Calculations on SnVS4 (space group #164) (+0.5% strain applied along the [1-100] axis) with PBE+D3(BJ) yield a magnetic moment per atom of 0.17 Bohr magnetons per atom. Calculations on a 2D sheet of CrGeTe3 (-2.4% equibiaxial in-plane strain) with r2SCAN yield a magnetic moment per atom of 0.60 Bohr magnetons per atom.